{"compound": "bilayer of α-In2Se3-type Al2Se3 (fourfold side down) on α-In2Se3-type Al2Se3 (fourfold side up) midway between AcBbA BaAcB and AcBbA CbBaC stacking", "system": "stacking listed bottom to top, anions in uppercase", "method": "LDA", "remark": "not checked against measurements", "energy relative to AcBbA BaAcB stacking [meV per unit cell]": 12.28, "van der Waals gap (distance between facing atomic planes) [angstrom]": 3.325}